{"compound": "4H-SiC", "space_group": "P63mc", "system": "Mg on Si's site next to interstitial O, 4H polytype, charge +1, spin 1/2, on the quasi-cubic site of Si, about C1 symmetry, nucleus: Si with 4 C at 1.86 to 1.88 Å, 1.86 Å from the atom with the most spin, the higher in isotropic coupling's size of 2 such", "method": "HSE", "site spin magnetisation (Voronoi-cell integration) [electrons]": 0.001, "s-orbital spin population in the atom's PAW sphere [electrons]": -0.003, "local p-channel spin population (PAW-sphere projection) [electrons]": -0.006, "d-projected spin magnetization within the atom's PAW sphere [electrons]": 0.010}
{"compound": "Si", "system": "silver-hydrogen pair (Ag_Si–H_i), charge 0, spin 1, about C3v symmetry, nucleus: Si with 4 Si at 2.34 to 2.36 Å, 3.71 Å from the atom with the most spin, mean of 9 alike", "method": "r2SCAN on HSE06 geometries", "remark": "not fully relaxed", "site spin magnetisation (Voronoi-cell integration) [electrons]": 0.030}
{"compound": "HfZrO4", "space_group": "Pc", "system": "gallium-tungsten pair (Ga_Hf–W_Hf), polar orthorhombic phase, Hf and Zr in alternate (001) planes, charge -1, spin 1, about C1 symmetry, nucleus: Zr with 7 O at 2.02 to 2.31 Å, 3.41 Å from the atom with the most spin", "method": "PBEsol on HSE06 geometries", "site spin magnetisation (Voronoi-cell integration) [electrons]": 0.011}
{"compound": "monoclinic HfO2", "system": "lanthanum-niobium pair (La_Hf–Nb_Hf), charge +1, spin 1/2, about C1 symmetry, nucleus: Hf with 7 O at 2.03 to 2.28 Å, 2.21 Å from the atom with the most spin", "method": "PBEsol on HSE06 geometries", "site spin magnetisation (Voronoi-cell integration) [electrons]": 0.005}
{"compound": "monoclinic Ga2O3", "system": "aluminum-iron pair (Al_Ga–Fe_Ga), charge 0, spin 5/2, on the Ga site with 6 O at a mean 2.00 Å and the Ga site with 6 O at a mean 2.00 Å, about C1 symmetry, nucleus: Fe with 6 O at 1.96 to 2.14 Å, part of the defect and with the most spin", "method": "HSE", "site spin magnetisation (Voronoi-cell integration) [electrons]": 4.310, "s-orbital spin population in the atom's PAW sphere [electrons]": 0.013, "local p-channel spin population (PAW-sphere projection) [electrons]": 0.021, "d-projected spin magnetization within the atom's PAW sphere [electrons]": 4.237}
{"compound": "baddeleyite (ZrO2)", "system": "chlorine-yttrium pair (Cl_O–Y_Zr), charge -1, spin 1/2, on the O site with 3 Zr at a mean 2.09 Å, about C1 symmetry, nucleus: Zr with 7 O at 2.00 to 2.34 Å, 3.29 Å from the atom with the most spin", "method": "r2SCAN on HSE06 geometries", "site spin magnetisation (Voronoi-cell integration) [electrons]": 0.018}
{"compound": "zinc-blende SiGe", "space_group": "F-43m", "system": "Re on Si's site, an ordered alloy, charge 0, spin 1/2, about D2d symmetry, nucleus: Si with 4 Ge at 2.40 Å, 7.85 Å from the atom with the most spin, mean of 4 alike", "method": "r2SCAN on HSE06 geometries", "site spin magnetisation (Voronoi-cell integration) [electrons]": -0.002}
{"compound": "β-Si3N4", "space_group": "P63/m", "system": "interstitial Rh, charge +1, spin 1, about S6 symmetry, nucleus: Si with 4 N at 1.71 to 1.76 Å, 2.81 Å from the atom with the most spin, mean of 6 alike", "method": "PBEsol on HSE06 geometries", "site spin magnetisation (Voronoi-cell integration) [electrons]": -0.002}
{"compound": "zinc-blende InP", "space_group": "F-43m", "system": "In on P's site, charge +3, spin 1/2, about Cs symmetry, nucleus: In with 4 P at 2.54 to 2.58 Å, 6.51 Å from the atom with the most spin, mean of 2 alike", "method": "DD-PBE0 on HSE06 geometries", "remark": "this charge is never the stable one", "site spin magnetisation (Voronoi-cell integration) [electrons]": 0.005}
{"compound": "α-quartz SiO2", "space_group": "P3221", "system": "P on Si's site next to S on O's site, charge 0, spin 1/2, about C1 symmetry, nucleus: P with 3 O at 1.59 to 1.63 Å and 1 S at 2.23 Å, part of the defect and with the most spin", "method": "HSE", "remark": "this charge is never the stable one", "site spin magnetisation (Voronoi-cell integration) [electrons]": 0.400, "s-orbital spin population in the atom's PAW sphere [electrons]": 0.122, "local p-channel spin population (PAW-sphere projection) [electrons]": 0.130, "d-projected spin magnetization within the atom's PAW sphere [electrons]": 0.032}
{"compound": "GaP", "system": "oxygen-silicon pair (O_P–Si_Ga), charge +1, spin 1/2, about Cs symmetry, nucleus: Ga with 4 P at 2.36 to 2.38 Å, 3.8 Å from the atom with the most spin, mean of 2 alike", "method": "PBEsol on HSE06 geometries", "remark": "this charge is never the stable one", "site spin magnetisation (Voronoi-cell integration) [electrons]": 0.012}
{"compound": "HfSiO4", "space_group": "I41/amd", "system": "P on Si's site next to P on Si's site, charge -1, spin 1/2, about C1 symmetry, nucleus: Si with 4 O at 1.61 to 1.63 Å, 5.48 Å from the atom with the most spin", "method": "PBEsol on HSE06 geometries", "remark": "this charge is never the stable one", "site spin magnetisation (Voronoi-cell integration) [electrons]": 0.001}
{"compound": "corundum (Al2O3)", "system": "carbon-calcium pair (C_Al–Ca_Al), charge -3, spin 1/2, about C1 symmetry, nucleus: Al with 3 O at 1.77 to 1.86 Å and 1 C at 2.04 Å, 2.04 Å from the atom with the most spin", "method": "r2SCAN on HSE06 geometries", "site spin magnetisation (Voronoi-cell integration) [electrons]": 0.011}
{"compound": "zircon (ZrSiO4)", "system": "fluorine-phosphorus pair (F_O–P_Si), charge +1, spin 1/2, about Cs symmetry, nucleus: P with 3 O at 1.54 Å, part of the defect and with the most spin", "method": "r2SCAN on HSE06 geometries", "remark": "this charge is never the stable one", "site spin magnetisation (Voronoi-cell integration) [electrons]": 0.494}
{"compound": "rutile SnO2", "space_group": "P42/mnm", "system": "cadmium dopant on a tin site (Cd_Sn), charge +1, spin 3/2, about C1 symmetry, nucleus: Sn with 6 O at 1.99 to 2.12 Å, 2.12 Å from the atom with the most spin", "method": "r2SCAN on HSE06 geometries", "site spin magnetisation (Voronoi-cell integration) [electrons]": -0.008}
{"compound": "tetragonal SrTiO3", "space_group": "I4/mcm", "system": "osmium dopant on a titanium site (Os_Ti), charge +2, spin 1, about C1 symmetry, nucleus: Os with 6 O at 1.87 to 1.96 Å, part of the defect and with the most spin", "method": "HSE", "remark": "some of the distortion may be the host's own", "site spin magnetisation (Voronoi-cell integration) [electrons]": 1.245, "s-orbital spin population in the atom's PAW sphere [electrons]": 0.064, "local p-channel spin population (PAW-sphere projection) [electrons]": 0.010, "d-projected spin magnetization within the atom's PAW sphere [electrons]": 1.277, "Nf↑ − Nf↓ in the atom's PAW sphere [electrons]": -0.018}